Calculated properties

Compound; Space group; Method; Formation energy [eV/atom]
KPdF3; #221; PET-MAD-S 1.6 (machine-learned potential); -2.07
RhSn2; #225; vdW-DF3-opt2; -0.38